DFT results

crystal	space group	theory	result
Rb2ZrS4	Pbca	r2SCAN+rVV10	average Bader charge of Rb 0.82 e; average Bader charge of Zr 2.16 e; average Bader charge of S -0.95 e
Ca3 Ga2 P4	Pnnm	r2SCAN meta-GGA	average Bader charge of Ca 1.44 e; average Bader charge of Ga 0.80 e; average Bader charge of P -1.48 e
Co3 Ir4 Rh1	Pmma	r2SCAN meta-GGA	average Bader charge of Co 0.51 e; average Bader charge of Rh -0.02 e; average Bader charge of Ir -0.38 e
F4 Mo1 O2 Rb2	Cmc21	r2SCAN meta-GGA	average Bader charge of Rb 0.92 e; average Bader charge of Mo 2.95 e; average Bader charge of O -0.92 e; average Bader charge of F -0.74 e